First-principles data

formula	system	method	remark	result
amorphous SiO2 with 4.1 OH per nm²	reaction O-H* + Hf(NMe2)4 → O-Hf(NMe2)3* + HNMe2 (Hf(NMe2)4 = tetrakis(dimethylamido)hafnium) at a full inhibitor layer of methanesulfonic acid (bound by MeSO3H + OH* → CH3SO3* + H2O; 3.4 per nm²), 1.45 nm² cell	HSE06-D3(BJ)//r2SCAN+rVV10	not checked against measurements; from a constrained structure, not a true saddle; one patch of a glass that a learned potential made; the slab has a lower form	apparent activation energy relative to the separated reactants 0.98 eV; activation energy Ea referenced to the adsorbed state 1.86 eV
bare W(110)	reaction HfCl4 → HfCl3* + Cl* at a full inhibitor layer of trimethylamine (bound by NMe3 → C3H8N* + ½ H2; 3.4 per nm²), 1.48 nm² cell	r2SCAN+rVV10	not checked against measurements; the inhibitors move aside, over an unknown barrier; the top may be a constrained point on the way into the layer	apparent activation energy relative to the separated reactants -0.30 eV; TS energy on the inhibited surface relative to that on the uninhibited surface, each at its best site 2.72 eV
pristine Ru(0001)	reaction [C4H11O3P]* + Ru(PhEt)(Et-chd) → [C4H11O3P]Ru(PhEt)* + Et-chd (Ru(PhEt)(Et-chd) = (1-ethyl-1,4-cyclohexadiene)(ethylbenzene)ruthenium) at a full inhibitor layer of butylphosphonic acid (bound by BuPO3H2 → PC4H10O3* + ½ H2; 5.7 per nm²), less one molecule per cell,, surface cell area 1.57 nm²	optB88-vdW//r2SCAN+rVV10	not checked against measurements; from a constrained structure, not a true saddle; the reference layer relaxed to a lower form	apparent activation energy relative to the separated reactants 3.69 eV; activation energy Ea referenced to the adsorbed state 4.70 eV
OH-terminated amorphous Al2O3 (7.2 OH nm⁻²)	reaction O-H* + Ru(tmm)(CO)3 → O-Ru(CO)3(tmm·H)* (Ru(tmm)(CO)3 = tricarbonyl(trimethylenemethane)ruthenium) at a full inhibitor layer of bis(dimethylamino)dimethylsilane (bound by SiMe2(NMe2)2 + H* → SiC4H12N* + C2H7N; 1.8 per nm²), surface cell area 1.11 nm²	ωB97M-V//r2SCAN+rVV10	not checked against measurements; an unconfirmed saddle; one patch of a glass that a learned potential made; the slab has a lower form	apparent activation energy relative to the separated reactants 1.09 eV; activation energy Ea referenced to the adsorbed state 1.69 eV; TS energy on the inhibited surface relative to that on the uninhibited surface, each at its best site 0.44 eV
OH-terminated amorphous HfO2 (6.7 OH nm⁻²)	reaction O-H* + MoO2Cl2 → O-MoO2Cl* + HCl at a full inhibitor layer of butanethiol (bound by BuSH + OH* → C4H9S* + H2O; 3.3 per nm²), surface cell area 1.19 nm²	optB88-vdW//r2SCAN+rVV10	not checked against measurements; one patch of a glass that a learned potential made; the top may be a constrained point on the way into the layer	apparent activation energy relative to the separated reactants -0.32 eV; TS energy on the inhibited surface relative to that on the uninhibited surface, each at its best site 0.64 eV
NH2/NH-terminated amorphous Si3N4 (4.3 NH2/nm², 4.3 NH/nm²)	reaction N-H* + Ti(NMe2)4 → N-Ti(NMe2)3* + HNMe2 (Ti(NMe2)4 = tetrakis(dimethylamido)titanium) at a full inhibitor layer of acetylacetone (enol) (bound by Hacac + NH2* → C5H7O2* + NH3; 3.4 per nm²), surface cell area 1.16 nm²	r2SCAN+rVV10	not checked against measurements; from a constrained structure, not a true saddle; its edge-sharing tetrahedra may be unusually reactive; one patch of a glass that a learned potential made; the slab has a lower form	apparent activation energy relative to the separated reactants 6.24 eV; activation energy Ea referenced to the adsorbed state 6.97 eV; TS energy on the inhibited surface relative to that on the uninhibited surface, each at its best site 6.64 eV